Computed values

Crystal; Space group; Method; Remark; Result
CoNiAgAl3; I4/mmm; DFT-LDA; doubtful: it includes the strain energy of another functional's geometry; ΔEf -0.49 eV atom⁻¹
In3B4N4P3; R3m, #160; rev-vdW-DF2; -; mean atomic volume 12.8 A^3/atom